Calculations on indium monochloride (InCl) in Cmcm, no. 63 with r²SCAN+rVV10 yield a density of 4.44 g/cm³, an energy above competing phases of 7 meV/atom and a cohesive energy of 2.98 eV/atom. In the lab, InCl (Cmcm) shows a density of 4.18 g/cm³ (red form). In the lab, InCl (P213) shows a cohesive energy of 2.95 eV per atom.

With r²SCAN+rVV10, we obtain for MgZnSi2As4 in I-4 an energy of formation of -0.3 eV per atom.

Calculations on L11 AgPt with r2SCAN yield a shear modulus of 58 GPa and a Young's modulus of 158 GPa.

With r2SCAN, we obtain for Pd4AsSe7 in P2_1, no. 4 a net moment of 0.0 μB per atom.